We ran PBEsol (partly with r2SCAN force constants) + T-matrix and Boltzmann transport on In-site Fe (Fe_In) in zinc-blende indium(III) arsenide (F-43m, no. 216) (charge q = 0, 2S = 5, n_def = 1×10²⁰ cm⁻³) (remark: the same calculation in r2SCAN missed its lab check; leaves out scattering by the defect's spin or reorientation; the host's gap nearly or wholly closes in this functional) and found that its mean phonon-defect scattering rate from the force-constant change alone (0.5 THz) is 0.071 ns⁻¹, its mean phonon-defect scattering rate from the force-constant change alone (1 THz) is 2.5 ns⁻¹, its mean phonon-defect scattering rate from the force-constant change alone (1.5 THz) is 35 ns⁻¹ and its mean phonon-defect scattering rate from the force-constant change alone (2 THz) is 22 ns⁻¹.

We ran r2SCAN+rVV10 on the reaction H2(g) + CH3* → H* + CH4(g) (exchange with a surface group; the molecule's H atom bonds to the surface group's C atom, and the rest of the molecule stays on the surface) at a surface Ga atom on H-passivated GaN(0001), except at the reaction site (θ_H = 0.75 ML, neighbouring Ga site occupied by H, cell area 1.05 nm²) and found that its H-C distance at the transition state (a bond that the reaction forms) is 1.47 Å, its H-H distance at the transition state (a bond that the reaction breaks) is 0.99 Å, its Ga-C distance at the transition state (a bond that the reaction breaks) is 2.12 Å and its lower bound on the transition state's imaginary frequency is 950 cm-1.

When the complex formed by Si-site Mg and O-site N (Mg_Si–N_O) in alpha-quartz silicon dioxide (charge state +2, C1 symmetry) is calculated with RPBE at r2SCAN's lattice, the bond length N-O (the shortest at the defect) is 1.274 Å.

When the etch step (*Ge)3Ge(OH) + HF(g) → (*Ge)2GeF(OH) + *GeH (HF breaking the Ge-Ge back bond) on slab of Ge(111) whose top-layer atoms are each capped with one H (cell area 1.25 nm²) is calculated with HSE06-D3(BJ)//r2SCAN+rVV10 (remark: its k-points omit Γ, so the gap may be too wide), the theoretical gap of the thin slab with its surface states (at the transition state) is 1.72 eV and the theoretical gap of the thin slab with its surface states (with the products adsorbed) is 1.88 eV.

When an In atom (bonded to 6 O at 2.08 to 2.42 Å) in amorphous In-Ga-Zn-O (In:Ga:Zn = 3:2:1) (pristine, quenched model 1) is calculated with HSE06 on r2SCAN geometries (remark: such values missed their lab check, which had only other elements; a learned potential made the glass), the quadrupole coupling C_Q of ¹¹⁵In is -176 MHz.

We ran ωB97M-V/C-PCM//B3LYP-D4 on Al-Sb bond breaking by acid hydrolysis (H3O⁺, aqueous) in the Al(OH)2(H2O)-SbH2 cluster model of AlSb (hydrolysis in 1 M etchant with 3 extra explicit solvent waters) (remark: this method missed its lab check; in ωB97M-V/SMD it lies below a neighboring minimum, so is no barrier from that side; includes the metal's uptake of water; the metal may hold too few waters) and found that its Gibbs energy of the second transition state relative to the separated reactants (H transfer, 25 °C) is 12.2 kJ/mol.

We ran PBE0-D3(BJ) on r2SCAN+rVV10 geometries on the reaction Ta-O + NH3 → Ta-NH2 + H-O of one molecule with one Ta-O bond in Ta2O5 (amorphous) (mean of representative bonds, n = 3) (remark: barely checked against measurements; a learned potential made the glass; probably about 0.2 eV too low, to judge by coupled cluster on molecules; the search is unsure in glasses with a metal; at some sites the attacked bond doesn't fully break; at some sites a higher saddle may lie on the way) and found that its transition-state energy (relative to the free gas and the empty glass) is 1.64 eV.

When Ga-site Ru (Ru_Ga) in zinc-blende gallium(III) phosphide (spin-polarized, total moment 1 μB at charge state 0 and 2 μB at charge state -1) is calculated with r2SCAN (remark: the spin is unsure; such values missed their lab check), the emission width at 0 K (electron capture at charge 0) is 0.14 eV and the emission width at 0 K (hole capture at charge -1) is 0.14 eV.

When dissociative electron attachment to gas-phase PtO3 yielding PtO2⁻ + O is calculated with ωB97M-V//ωB97X-D3(BJ) (remark: not checked against measurements), the thermochemical threshold energy at 0 K is -0.64 eV.

We ran r2SCAN+rVV10//rev-vdW-DF2 on ZrCpCl2 adsorbed on Si-terminated ZrSi2(021) (axes c < a < b) (remark: the same calculation in rev-vdW-DF2 missed its lab check) and found that its formation energy (against Zr(s), CH4(g), HCl(g) and H2(g)) is -0.16 eV.

We ran vdW-DF2 on SiCl2 adsorbed on bare CoSi2(111), ending in a Si-Co-Si trilayer (coverage 0.91 per nm², intact) (remark: not checked against measurements) and found that its adsorption energy (negative if bound) is -1.52 eV.

When the formation of SiH3(OH) and SiF(OH)2(CH2Cl) from HF and Si(OH)2(CH2Cl)(OSiH3) in aqueous solution (1 M undissociated species in pure water, implicit solvent only) is calculated with PBE0-D3(BJ)/SMD//B3LYP-D4 (remark: checked against only a few measurements; the continuum hydrates HF too weakly), the Gibbs energy of reaction at 25 °C is -25.1 kJ/mol.